With harmonic transition-state theory on r2SCAN+rVV10//rev-vdW-DF2, we obtain for the dissociation of adsorbed (CH₃)₃CNH₂ into adsorbed CH₃C(CH₂)(CH₃)NH₂ and H on O-precovered Mo(110) (10.7 O atoms per nm²) (slab cell with a surface area of 1.12 nm²) (remark: the same calculation in rev-vdW-DF2 missed its lab check on clean surfaces' barriers; the layer has a lower arrangement that the search missed; the layer rearranges into a higher form than its reference, and a lower one may exist; any barrier to entering the layer is left out; may be too fast, as any rise to the separated fragments isn't counted) a log10 of the reaction probability per collision from the gas (300 °C, if the layer doesn't block it) of -0.3.
Calculations on the reaction Ir(C2H4)2(Cp)* → Ir(C2H4)2* + (Cp)* on Ir(111) precovered with 5.0 O per nm² (1.61 nm² cell) with harmonic transition-state theory on rev-vdW-DF2 (remark: this method missed its lab check on clean surfaces' barriers; any barrier to entering the layer is left out; the saddle is mainly another motion than the bond's breaking; may be too fast, as any rise to the separated fragments isn't counted) yield a log10 of the reaction probability per collision from the gas (300 °C, if the layer doesn't block it) of -5.5.